Calculated properties

HgCd$_3$MgSeTe$_4$ [P1, triclinic]
functional: r²SCANh
remark: doubtful: it includes the strain energy of another functional's geometry
ΔH$_{mix}$ relative to Cd$_4$HgSeTe$_4$ (I-4) and Mg$_4$HgSeTe$_4$ (I-4): 0.496 meV per atom

HgCdMg$_3$SeTe$_4$ [P1, triclinic]
functional: hybrid DFT (HSE06)
remark: doubtful: it includes the strain energy of another functional's geometry
ΔH$_{mix}$ relative to Cd$_4$HgSeTe$_4$ (I-4) and Mg$_4$HgSeTe$_4$ (I-4): -0.171 meV per atom